Calculated properties

| Formula | Space group | Case | Theory | Result | measured |
|---|---|---|---|---|---|
| AlLa2Mg | P4/mmm | point defect Si_{Al}, 1 in 8 | DFT (r2SCAN) | lattice parameter a 3.842 Å; unit cell dimension c 7.991 Å; ⟨dNN⟩ (dopant site, 8-fold coordination) 3.195 Å; relative change in volume per atom -0.533 % | - |
| RuCoPbO6 | P312 | - | DFT (r2SCAN) | lattice parameter a 5.038 Å; unit cell dimension c 4.911 Å | - |
| Sn4CuAg4Au | Pm | - | DFT (PBEsol) | lattice parameter a 5.921 Å; length of lattice vector b 4.622 Å; unit cell dimension c 7.598 Å; lattice parameter β (conventional cell) 96.38 degrees | - |
| CrFCl2 | Immm | Se substituting for Cl, 1 in 16 | r2SCAN+rVV10 | lattice parameter a 3.370 Å; length of lattice vector b 3.810 Å; unit cell dimension c 11.78 Å; ⟨dNN⟩ (dopant site, 2-fold coordination) 2.457 Å; relative change in volume per atom 1.073 % | - |
| TlAuS2 | P4/mbm | point defect Ga_{Tl}, 1 in 8 | DFT (r2SCAN) | lattice parameter a 7.549 Å; unit cell dimension c 3.495 Å; ⟨dNN⟩ (dopant site, 14-fold coordination) 3.455 Å; relative change in volume per atom -1.196 % | - |
| Co4ZrHf3 | R-3m | - | DFT (r2SCAN) | lattice parameter a 4.495 Å; unit cell dimension c 22.03 Å | - |
| CoMn7 | Fm-3m | point defect Ni_{Co}, 1 in 4 | DFT (PBEsol) | lattice parameter a 6.900 Å; ⟨dNN⟩ (dopant site, 12-fold coordination) 2.453 Å; relative change in volume per atom 0.106 % | - |
| MgP2 | P43212 | point defect Be_{Mg}, 1 in 16 | DFT (r2SCAN) | lattice parameter a 5.275 Å; unit cell dimension c 19.48 Å; ⟨dNN⟩ (dopant site, 4-fold coordination) 2.307 Å; relative change in volume per atom -2.083 % | - |
| 2H-chromium disulfide | P63/mmc | - | rVV10 | lattice parameter a 3.082 Å; unit cell dimension c 12.26 Å | - |
| Nb2F5 | Im-3m | - | DFT (r2SCAN) | lattice parameter a 8.202 Å | a = 8.19 Å (X-ray diffraction) |
| awaruite (FeNi3) | - | point defect Au_{Ni}, 1 in 24 | DFT (r2SCAN) | lattice parameter a 3.540 Å; ⟨dNN⟩ (dopant site, 12-fold coordination) 2.572 Å; relative change in volume per atom 2.225 % | - |
| In3Ga2As4Sb | R3m | - | DFT (r2SCAN) | lattice parameter a 4.260 Å; unit cell dimension c 52.47 Å | - |
| Sr4AuZn3 | Pmm2 | Ni substituting for Au, 1 in 4 | DFT (r2SCAN) | lattice parameter a 4.538 Å; length of lattice vector b 4.597 Å; unit cell dimension c 11.74 Å; ⟨dNN⟩ (dopant site, 2-fold coordination) 2.420 Å; relative change in volume per atom -0.754 % | - |
| La2Pd3AuP4 | C222 | - | DFT (r2SCAN) | lattice parameter a 6.194 Å; length of lattice vector b 6.197 Å; unit cell dimension c 9.607 Å | - |
| Sn2Ru | I4/mcm | point defect Mn_{Ru}, 1 in 8 | DFT (r2SCAN) | lattice parameter a 6.463 Å; unit cell dimension c 5.699 Å; ⟨dNN⟩ (dopant site, 10-fold coordination) 2.864 Å; relative change in volume per atom 1.313 % | - |
| Pd2PtHf | - | (100) surface slab, about 10 Å thick ({110} on the underlying tetragonal axes) | DFT (PBEsol) | lattice parameter a 3.954 Å; length of lattice vector b 8.038 Å; mean nearest-neighbour (NN) spacing 2.722 Å; distance between the outermost atomic planes 7.857 Å | - |